DFT results

r2SCAN run on cubic NiZn7 (space group Fm-3m) finished: atomic volume = 13.3 Å³ per atom
HSE06 run on rhombohedral Zr2VAl3 (space group R-3m), spin-paired calculation (remark: doubtful: it includes the strain energy of another functional's geometry) finished: energy relative to the ferromagnetically initialized configuration = 292.0 meV per V atom